Calculated properties

When a Ga atom (bonded to 4 O; 3.64 Å from the defect) at an O vacancy holding one H (charge +1; as H on metal; the missing O was bonded to 1 In and 2 Ga; nearest metals Ga at 1.6 Å, Ga at 2.0 Å, In at 2.5 Å, Ga at 3.3 Å and Ga at 3.6 Å) in amorphous In-Ga oxide (In:Ga = 1:5) is calculated with r2SCAN (remark: not checked against measurements; a learned potential made the glass; without the cell's charged background, about 0.2 eV higher per unit of positive charge; with the core hole its sign may differ), the initial-state Ga 1s core-level shift (CLS) from the mean Ga binding energy in the defect-free film is 0.09 eV and the Ga 1s binding energy shift without final-state effects, relative to the same atom in the absence of the defect is 0.38 eV.
We ran rev-vdW-DF2 on the reaction Mo(C6H6)(CO)3* → Mo(C6H6)(CO)2* + CO* on Mo(110) precovered with 9.1 NH per nm² (1.75 nm² cell) (remark: this method missed its lab check on clean surfaces' barriers; the layer rearranges into a lower form than its reference; the barrier may be too high, as the path starts above the reactants' lowest state; counts from the reactant's rearranged layer; the top may be too high, as its layer is in a higher form than the reactant's) and found that its barrier height from the adsorbed reactant to the transition state is 1.21 eV.
When the reaction O-Cu(dmap)* + N2H4 → O-Cu(NHNH2)* + Hdmap (co-reactant's ligand exchange; following O-H* + Cu(dmap)2 → O-Cu(dmap)* + Hdmap; the grafted Cu is bonded to one O and one OH of the surface; dmap = 1-dimethylamino-2-propoxo) on alpha-cristobalite SiO$_2$ (101) surface, single silanol coverage 4.9 /nm² (1.63 nm² cell) is calculated with ωB97M-V//r2SCAN+rVV10 (remark: r2SCAN+rVV10 missed its lab check on barriers; a lower path may exist; the reference surface relaxed to a lower form), the transition-state energy relative to the adsorbed state is 1.52 eV, the transition state energy with respect to the isolated reactants is 0.60 eV, the activation energy of the reverse reaction starting from the adsorbed products is 0.36 eV and the overall kinetic barrier for reaction and desorption (largest cumulative climb between any state and a later one) is 2.09 eV.
We ran TASK on an O vacancy plus S close to the interface between orthorhombic-phase Hf$_{0.5}$Zr$_{0.5}$O$_2$(100) and amorphous SiO$_2$ (0.7 Å into the orthorhombic Hf0.5Zr0.5O2 from interface 1) (remark: one site in one model; the defect moves or rebonds away from this site; includes a wider rearrangement of the stack; the same calculation in HSE06 missed its lab check) and found that its position of the +6/+2 level above the valence-band top of orthorhombic Hf$_{0.5}$Zr$_{0.5}$O$_2$ is 1.34 eV.
When an ordered monolayer of the thiol C7H8S (R-SH → RS* + ½ H2, R = benzyl) on clean Rh(111) (4.6 molecules per nm², 2 per cell) is calculated with rev-vdW-DF2 (remark: this kind of calculation missed its lab check), the SAM thickness (uncoated surface's top atom to molecules' top atom, H atoms excluded) is 7.1 Å.
We ran optB88-vdW on rev-vdW-DF2 geometries on an ordered monolayer of the carboxylic acid C13H26O2 (R-COOH → RCOO* + ½ H2, R = dodecyl) on clean Cu(110) (4.46 molecules per nm², 2 per cell) (remark: this kind of calculation missed its lab check; such changes were mostly too negative; noisy by about 0.05 eV; a thicker slab binds a little more weakly) and found that its overlayer-induced change in work function ΔW is -0.47 eV.
When gaseous NiBr2 (name: nickel dibromide) is calculated with binary-encounter-Bethe (BEB) theory on G0W0 levels//ωB97X-D3(BJ) (remark: not checked against measurements), the total electron-impact ionization cross section at 12 eV is 0.374 Å², the total electron-impact ionization cross section at 15 eV is 2.21 Å², the total electron-impact ionization cross section at 20 eV is 4.91 Å², the total electron-impact ionization cross section at 30 eV is 8.22 Å², the total electron-impact ionization cross section at 50 eV is 10.7 Å² and the total electron-impact ionization cross section at 70 eV is 11.2 Å².
We ran PBE0-D3(BJ)/SMD//B3LYP-D4 on the aqueous cleavage of the Si-H bond of SiF3-H by F⁻ with NH4⁺ (3 further explicit waters, etchant at 1 mol/L, its parts already together, associative path) (remark: this method missed its lab check; the change with temperature is unreliable) and found that its log10 of the pseudo-first-order Eyring rate constant per bond in s⁻¹ at 80 °C and 1 mol/L preassociated etchant is 3.6.
When a scandium atom occupying a titanium lattice site (ScTi) in rutile titania (P4$_2$/mnm) (in the growth that favours it most, with chemical potentials relative to the elements of -8.05 eV for Sc and -7.76 eV for Ti) is calculated with r2SCAN with HSE06 band edges (remark: not checked against measurements), the formation energy in the +1 charge state with the Fermi level at the valence band maximum is 1.81 eV.
When a beryllium atom occupying a tin lattice site (BeSn) in tetragonal rutile stannic oxide (charge -2, Be relaxed off the site, no free-carrier scattering, averaged over directions) is calculated with PBEsol (partly with r2SCAN force constants) + T-matrix and Boltzmann transport (remark: the same calculation in r2SCAN missed its lab check on dopants that give free carriers; the defect's scattering is probably a little low), the concentration of defects at which the phonon thermal conductivity at 300 K falls by 10% is 1.1e+19 per cm³ and the concentration of defects at which the phonon thermal conductivity at 300 K falls by 50% is 1.5e+20 per cm³.
When an orthorhombic (Pca2_1) Hf$_{0.5}$Zr$_{0.5}$O$_2$(001) ferroelectric capacitor with Mo(110) electrodes at zero bias (8 cation planes thick, ordered alloy, bcc Mo strained to fit the film, abrupt single-domain model, polarization counted from cubic fluorite, with Zr in place of all the outermost cations at its top interface, polarized toward the top interface) is calculated with r2SCAN+rVV10 (remark: not checked against measurements), the electric field across the film thickness (negative when opposing the polarisation) is 2.9 MV/cm.
We ran r2SCAN on r2SCAN+rVV10 geometries on Fe-doped 2H-MoS$_2$ (P63/mmc) with 4.17% of Mo sites substituted (7.7×10²⁰ cm⁻³) (bulk layered crystal, periodic array of neutral dopants, at the undoped r2SCAN+rVV10 lattice, site symmetry mm2, no spin-orbit coupling) (remark: not checked against measurements; another form is close in energy, and other methods may prefer it) and found that its VBM energy of the doped crystal relative to the pristine VBM, after alignment at the host cores is -0.001 eV, its valence-band-edge spectral weight after doping is 70 %, its projection of the VBM state onto Fe is 8.3 %, its E$_v$(minority spin) − E$_v$(majority spin) is -0.081 eV, its E$_C$(doped) − E$_C$(undoped) with the host cores aligned is 0.004 eV and its remaining spectral weight at the bottom of the conduction band is 80 %.
We ran ωB97M-V//ωB97X-D3(BJ) on gaseous Ti(MeCp)H2 (name: dihydrido(methylcyclopentadienyl)titanium) (remark: not checked against measurements) and found that its EA (adiabatic) is 0.95 eV.
When the Br adatom on H-terminated Si(111), each top Si atom bearing one H (coverage 0.87 per nm²) is calculated with ωB97M-V//r2SCAN+rVV10 (remark: not checked against measurements), the energy of adsorption, negative when adsorption is favorable is -0.74 eV and the ΔE$_{ads}$ relative to ½ Br$_2$(g) is 0.28 eV.
When the reaction Ru(dmbd)(CO)3* → Ru(dmbd)(CO)2* + CO* on Al-terminated RuAl(100) precovered with 1.9 CH3CH(CH2)CH3 per nm² (1.61 nm² cell, dmbd: 2,3-dimethylbutadiene) is calculated with r2SCAN+rVV10//rev-vdW-DF2 (remark: the same calculation in rev-vdW-DF2 missed its lab check on clean surfaces' barriers; the saddle has no imaginary mode on a rigid slab; any barrier to entering the layer is left out), the transition-state energy relative to the gas-phase reactant is -0.80 eV.
We ran binary-encounter-Bethe (BEB) theory on G0W0 levels//ωB97X-D3(BJ) on gaseous GeH2MeCl (name: chloro(methyl)germane) (remark: this method missed its lab check) and found that its maximum total electron ionization cross section σ$_{max}$ is 10.9 Å².